First-principles data

r2SCAN ΔSCF predicts that a silicon-on-phosphorus substitution in zinc-blende gallium phosphide (#216) (charge -1, atom: P with 4 Ga at 2.34 to 2.37 Å, 3.9 Å from the defect) (remark: such values missed their lab check, which had only other elements; one k-point can split like atoms by about 0.3 eV) has a core-level P 2p binding-energy shift (relative to the perfect crystal) of -0.34 eV, an initial-state part of the P 2p shift (relative to the perfect crystal) of -0.33 eV and a final-state (screening) part of the P 2p shift (relative to the perfect crystal) of -0.01 eV.